Calculated properties

Formula	Case	Functional	¹¹B Fermi contact term A$_{iso}$ [MHz]	A$_{dip}$(¹¹B) (A∥ = A$_{iso}$ + 2A_dip) [MHz]	e²qQ/h for ¹¹B [MHz]	Spin density integrated over the atom's Voronoi cell [electrons]
cubic boron nitride	C$_\text{B}$–S$_\text{N}$ center, charge +1, spin 1/2, about C3v symmetry, nucleus: B with 4 N at 1.55 to 1.61 Å, 2.6 Å from the atom with the most spin, mean of 6 alike	PBEsol on HSE06 geometries	2.50	0.98	0.60	0.011